DFT results

Compound, Symmetry, Case, Theory, Theoretical band gap [eV]
RhSbZn, F-43m, -, DFT (LDA), 0.00
ordered Mg0.25Zn0.75MoO4, C2, -, DFT-HSE06, 3.80
(100) B2CRh2Y surface, I4/mmm, 7.5 Å slab, SCAN+rVV10, 0.00
Al4Rh5Zr, -, "film with its surfaces parallel to the (101) planes, roughly 9 angstroms thick, using the ordered phase's crystallographic axes, outermost aluminum atoms replaced by gallium", DFT-HSE06, 0.00